formula; system; method; remark; thermochemical threshold energy at 0 K [eV]
gas-phase dissociative ionization e⁻ + Ge(dmamp)2 → Ge(dmamp) + dmamp⁺ (rearranged) + 2 e⁻; dmamp: 1-dimethylamino-2-methyl-2-propoxo; r²SCAN-D4//ωB97X-D3(BJ); not checked against measurements; 8.77
gas-phase DI channel e⁻ + WH2F4 → 2e⁻ + WH2F3⁺ + F; -; CCSD(T)//ωB97X-D3(BJ); not checked against measurements; 13.43
the gas-phase dissociative electron attachment e⁻ + SnBrI2 → SnBrI⁻ + I; -; r²SCAN-D4//ωB97X-D3(BJ); not checked against measurements; -0.75
gas-phase ion-pair formation e⁻ + SiMe2I → SiMe2⁺ + I⁻ + e⁻; -; CCSD(T)//ωB97X-D3(BJ); not checked against measurements; 7.15
gas-phase electron-impact dissociative ionization InFCl + e⁻ → F⁺ + InCl + 2e⁻; -; ωB97M-V//ωB97X-D3(BJ); not checked against measurements; 20.13
gas-phase DI channel e⁻ + InFI → 2e⁻ + InF⁺ + I; -; PBE0-D3(BJ)//ωB97X-D3(BJ); not checked against measurements; 10.77
the gas-phase dissociative electron attachment e⁻ + SnMe3(O2CH) → SnMe2(O2CH)⁻ + CH3; -; B2GP-PLYP-D3(BJ)//ωB97X-D3(BJ); not checked against measurements; 0.61
gas-phase dissociative electron attachment e⁻ + CoCl2(py) → CoCl(py)⁻ + Cl; py: pyridine; r²SCAN-D4//ωB97X-D3(BJ); "not checked against measurements; a ground state's spin is unsure"; 2.57